Computed values

crystal	space group	functional	result
Zr2ScP3	Pnma	DFT (r2SCAN)	average Bader charge of Sc 1.66 e; average Bader charge of Zr 1.79 e; average Bader charge of P -1.74 e
K2B12H12	Fm-3	DFT (r2SCAN)	G-modulus 5.9 GPa; Young's modulus E 15.3 GPa; Poisson's ratio (μ) 0.31; ρ_calc 1.24 g/cm^3; K 13.2 GPa; universal elastic anisotropy index 0.12
Sr2PtSi2	C2/m	DFT (r2SCAN)	Pt 5d PDOS per atom integrated over occupied states 9.1; platinum 5d band centre (filled states only, Fermi level at zero) -3.86 eV; Si 3p PDOS per atom integrated over occupied states 3.4; silicon 3p band centre (filled states only, Fermi level at zero) -2.43 eV
C4H4N6	Fdd2	r2SCAN+rVV10	C 2p PDOS per atom integrated over occupied states 2.8; carbon 2p band centre (filled states only, valence band top at zero) -4.33 eV; H 1s PDOS per atom integrated over occupied states 0.7; hydrogen 1s band centre (filled states only, valence band top at zero) -6.04 eV; N 2p PDOS per atom integrated over occupied states 3.1; nitrogen 2p band centre (filled states only, valence band top at zero) -4.11 eV